formula; case; theory; remark; standard ΔG at 25 °C [kJ mol⁻¹]
the aqueous conversion of [MnCl(H2O)5]⁺ (octahedral, sextet) to [MnCl(H2O)4]⁺ (trigonal bipyramidal, sextet); balanced by liquid water; PBE0-D3(BJ)/SMD//B3LYP-D4 with no outer waters; not checked against measurements; 6.8
the aqueous conversion of [Cu(C2H8N2)(H2O)]⁺ (distorted trigonal planar, singlet, ligand bound by 2 amine N) to [Cu(C2H8N2)(H2O)2]⁺ (tetrahedral, singlet, ligand bound by 2 amine N); "balanced by liquid water; ligand, in any protonation state: ethylenediamine"; ωB97M-V/SMD//B3LYP-D4 with no outer waters; not checked against measurements; 9.8